PBE gives O substituting for F in Ca3PbF8 (Pm-3m) (1 in 16) a total spin moment m$_s$ of the cell of 1 μ_B and a largest atomic spin magnetic moment of 0.400 μ_B. PBE predicts that nitrogen replacing oxygen (4-fold site) in tetragonal strontium nickel molybdate (dopant: N, 16.7%) has a total spin moment m$_s$ of the cell of 1 μ_B and a largest atomic spin magnetic moment of 0.872 μ_B. PBEsol gives a neutral vacancy on the silicon sublattice (site 1 of 2) in GeSi$_3$O$_8$ (#10) (48 atoms per supercell) (remark: doubtful: the moment doesn't fit the electron count, so bands are partly filled on this k-mesh) a total spin moment m$_s$ of the cell of 3.031 μ_B and a largest atomic spin magnetic moment of 0.367 μ_B. PBEsol predicts that a neutral vacancy on the zinc sublattice (site 4 of 4) in Zn$_4$MgO$_5$ (#160) (30 atoms per supercell) (remark: doubtful: the moment doesn't fit the electron count, so bands are partly filled on this k-mesh) has a total spin moment m$_s$ of the cell of 1.838 μ_B and a largest atomic spin magnetic moment of 0.305 μ_B. PBEsol gives nitrogen replacing oxygen in bixbyite gadolinium oxide (1-in-24 replacement) (remark: doubtful) a total spin moment m$_s$ of the cell of 111 μ_B and a largest atomic spin magnetic moment of 6.782 μ_B. LDA gives a neutral vacancy on the nitrogen sublattice (site 4 of 4) in Ge$_2$SiN$_4$ (#9) (28 atoms per supercell) a total spin moment m$_s$ of the cell of 0.952 μ_B and a largest atomic spin magnetic moment of 0.410 μ_B. optB88-vdW predicts that a neutral vacancy on the zinc sublattice (site 1 of 3) in ZnMgO$_2$ (#156) (36 atoms per supercell) has a total spin moment m$_s$ of the cell of 1.933 μ_B and a largest atomic spin magnetic moment of 0.380 μ_B. LAK gives lead replacing gallium (site 2 of 2) in Al$_3$Ga$_2$As$_5$ (#8) (1-in-6 replacement) (remark: doubtful) a total spin moment m$_s$ of the cell of 0.250 μ_B and a largest atomic spin magnetic moment of 0.028 μ_B. PW91 gives a neutral vacancy on the zirconium sublattice in cubic perovskite barium zirconate (40 atoms per supercell) (remark: doubtful: the moment doesn't fit the electron count, so bands are partly filled on this k-mesh) a total spin moment m$_s$ of the cell of 2.994 μ_B and a largest atomic spin magnetic moment of 0.375 μ_B. PBEsol gives arsenic replacing sulfur (site 2 of 2) in Zn$_3$S$_2$Se (#156) (1-in-8 replacement) (remark: doubtful: the moment doesn't fit the electron count, so bands are partly filled on this k-mesh) a total spin moment m$_s$ of the cell of 0.555 μ_B and a largest atomic spin magnetic moment of 0.099 μ_B. LDA predicts that a neutral vacancy on the bismuth sublattice in BiNaAsBr (#160) (28 atoms per supercell) (remark: doubtful) has a total spin moment m$_s$ of the cell of 0.000 μ_B and a largest atomic spin magnetic moment of 0.000 μ_B. PBEsol predicts that a neutral vacancy on the silicon sublattice in SiC$_7$ (#111) (biaxially strained by -1% in the (001) plane, cell of 32 atoms) has a total spin moment m$_s$ of the cell of 2 μ_B and a largest atomic spin magnetic moment of 0.174 μ_B. RPBE gives a neutral vacancy on the nitrogen sublattice (site 1 of 4) in GeSi$_2$N$_4$ (#11) (28 atoms per supercell) (remark: doubtful) a total spin moment m$_s$ of the cell of 0.500 μ_B and a largest atomic spin magnetic moment of 0.228 μ_B. LDA gives cadmium replacing gallium (site 3 of 3) in GaInP$_2$ (#156) (dopant: Cd, 11.1%) (remark: doubtful) a total spin moment m$_s$ of the cell of 0.249 μ_B and a largest atomic spin magnetic moment of 0.047 μ_B. r²SCAN predicts that Al substituting for Ge in half-Heusler TiPtGe (F-43m) (1 in 8) (remark: doubtful: the moment doesn't fit the electron count, so bands are partly filled on this k-mesh) has a total spin moment m$_s$ of the cell of 0.815 μ_B and a largest atomic spin magnetic moment of 0.236 μ_B. HSE06+D3(BJ) predicts that a neutral vacancy on the gallium sublattice (site 1 of 3) in GaInN$_2$ (#156) (36 atoms per supercell) has a total spin moment m$_s$ of the cell of 3 μ_B and a largest atomic spin magnetic moment of 0.560 μ_B.